{"compound": "initially bare β-Si3N4(10-10), then modified (added HF: 0.8 per nm²)", "system": "recoil ejection of NH from the surface, kick along the outward normal to the group NH as a whole, which has 2 N-Si bonds to the surface and whose N lies 2.06 Å below the highest atom, 1.32 nm² cell at 0 K", "method": "r2SCAN", "average N-Si bond length to the surface before the kick [angstrom]": 1.70, "d(N-H) within the group, prior to the kick [angstrom]": 1.02, "sum of Bader charges over the group's atoms prior to recoil [e]": -1.51, "Bader partial charge on the recoil nitrogen atom before it is kicked [e]": -2.00, "avg. Bader charge (bonded Si neighbors, pre-kick) [e]": 3.08}